Calculated properties

crystal & case & functional & remark & core-level Si 2p binding-energy shift (relative to the same atom without the defect) [eV] & initial-state part of the Si 2p shift (relative to the same atom without the defect) [eV] & final-state (screening) part of the Si 2p shift (relative to the same atom without the defect) [eV] \\
\hline
monoclinic HfO$_{2}$(001) film on an amorphous SiO$_{2}$ substrate & Si atom (bonded to 3 O at 1.61 to 1.67 Å and 1 Si at 2.38 Å; 1.4 Å from the defect's centre; 0.9 Å into the amorphous SiO2 from the interface) at an O vacancy (charge 0; 1.9 Å into the amorphous SiO2 from the interface) in a stack & PBEsol ΔSCF on HSE06 geometries & atoms' shifts narrowly missed their lab check; one small model of the interface; the frozen core made Si's shifts 12% too large in test molecules & -0.50 & -0.11 & -0.39 \\
SiO$_{2}$ on (1$\bar{1}$00) 4H-SiC & Si atom (bonded to 3 C at 1.83 to 1.88 Å and 1 Si at 2.25 Å; bonded to the added Si; 1.3 Å into the 4H-SiC from the interface) at Si on C's site (charge 0; 0.2 Å into the amorphous SiO2 from the interface) in a stack & PBEsol ΔSCF on HSE06 geometries & atoms' shifts narrowly missed their lab check; one small model of the interface; the frozen core made Si's shifts 12% too large in test molecules & -0.50 & -0.35 & -0.15 \\